First-principles data

| Formula | Space group | System | Theory | Remark | Result | experiment |
|---|---|---|---|---|---|---|
| YScTa2O8 (yttrium scandium tantalum oxide) | P2, #3 | (001) biaxial strain, ε = -0.8% | AM05 | - | hole effective mass mh* harmonically averaged over directions 2.485 mₑ; E_strained − E_unstrained 1.169 meV/atom; average in-plane stress (tensile positive) -1.974 GPa | - |
| elemental selenium | P3121, #152 | - | LDA | - | isotropic shear modulus μ (Hill approximation) 31.76 GPa; VRH-averaged elastic modulus E 79.73 GPa; elastic tensor component C11 77.10 GPa; elastic tensor component C12 21.96 GPa; elastic tensor component C13 50.76 GPa | shear modulus = 9.2 GPa (hexagonal, 300 K, Voigt-Reuss-Hill average of measured single-crystal constants), Young's modulus = 23.4 GPa (hexagonal, isotropic average from single-crystal elastic constants, ultrasonics), C11 = 18.7 GPa (hexagonal, single crystal, 300 K), C12 = 7.1 GPa (hexagonal, single crystal, 300 K), C13 = 25.2 GPa (trigonal, single crystal, 298 K) |
| Ho3Bi3V2O14 (holmium bismuth vanadium oxide) | R-3m, #166 | - | PBE+U | 4f levels left out | computed k-mesh bandgap (can be wider than the actual bandgap, values under 0.1 eV given as 0) 0.00 eV | - |
| InAlAsSb | Pmm2, #25 | (100) biaxial strain, ε = +3% | GGA-PBE | - | cell volume per atom 30.6 Å3/atom | - |